EAM (force field) run on Zr-Ta-Mo compound ZrTa5Mo6 (Immm, #71), (001) facet, 20.4 Å film finished: surface energy = 2.21 J/m2